First-principles data

When a single interstitial V atom in a-Ta4N (relaxation started from the biggest holes in the network, averaged over sites) is calculated with r²SCAN (remark: a learned potential made the glass), the net Bader charge on V at the saddle point of the lowest-barrier jump is 0.38 e, the atoms-in-molecules (AIM) volume of V at the saddle of the easiest diffusion jump is 12.3 Å3, the atomic magnetic moment of V at the saddle of the minimum-barrier hop is 0.1 μ_B and the nearest-neighbour distance of V at the saddle point of the lowest-barrier hop is 2.07 angstrom. We ran r²SCAN on diffusion of interstitial vanadium in niobium nitride Nb4N3 (I4/mmm) and found that its net atomic charge of V from Bader analysis, lowest-energy state is 0.51 e, its magnetic moment of the vanadium atom in the minimum-energy configuration is 0 μ_B, its relaxation volume in the lowest-energy state is 13.9 Å3, its minimum V-N distance in the ground state is 2.17 angstrom and its minimum V-Nb distance in the ground state is 2.25 angstrom. We ran r2SCAN+rVV10 on free-standing monolayer 1T-PtSe2 with one Pt vacancy and one adsorbed V atom (where the adatom comes to rest after approaching the upper face) and found that its net atomic charge of V from Bader analysis is 1.10 e, its Hirshfeld magnetic moment of V is 2.84 μ_B, its total magnetization is 3 μ_B, its nearest-neighbor V–Se distance is 2.42 angstrom and its nearest-neighbor V–Pt distance is 2.78 angstrom. We ran r²SCAN on vacancy-assisted vanadium migration in Ti3SiC2 (P63/mmc) (occupying the Si lattice site, associated with a missing Si atom) and found that its net atomic charge of V from Bader analysis, lowest-energy state is 0.06 e, its magnetic moment of the vanadium atom in the minimum-energy configuration is 1.52 μ_B, its relaxation volume in the lowest-energy state is 4.2 Å3, its minimum V-Ti distance in the ground state is 2.73 angstrom and its minimum V-Si distance in the ground state is 2.83 angstrom. We ran r²SCAN on vanadium incorporated on the Ti sublattice in titanium carbide TiC (Fm-3m) and found that its q_Bader(V) is 1.66 e, its local magnetic moment on V is 0 μ_B, its trace of the relaxation volume tensor is -2.9 Å3 and its shortest V-C interatomic distance is 2.13 angstrom. We ran r²SCAN on a single interstitial V atom in a-Ta2N (relaxation started from the biggest holes in the network, averaged over sites) (remark: a learned potential made the glass) and found that its Bader charge of V at its equilibrium site is 0.76 e, its volume assigned to vanadium at rest by Bader partitioning of the charge density is 10.8 Å3, its atomic magnetic moment of V at a local energy minimum is 0.1 μ_B and its nearest-neighbour distance from V at its equilibrium position is 2.00 angstrom.